CuCoAuSe3 (P21/c) was studied in r2SCAN+rVV10 (remark: the magnetic order is undecided), where its magnetization M equals 0.14 μB per atom.

Within r2SCAN+rVV10, GeSeS3 (R-3m) is found to have a magnetization M of 0.00 μB per atom.